Calculated properties

Crystal; Space group; System; Functional; Remark; Result
orthorhombic NiPdSi2; Pmc2_1; -; AM05; -; D(E) averaged from about 0.2 eV below to about 0.2 eV above E_F 0.259 states/eV per atom
orthorhombic Ag2PAs2Br(100); Pmn2_1; 5.6 Å film; GGA-PBE; doubtful: the cells may differ in a second way, such as a distortion that only some of them made, so their differences needn't come from the stated change; "mean nearest-neighbor separation 2.433 Å; vertical distance between the film's topmost and bottommost nuclei 4.386 Å; minimum interatomic distance 2.214 Å"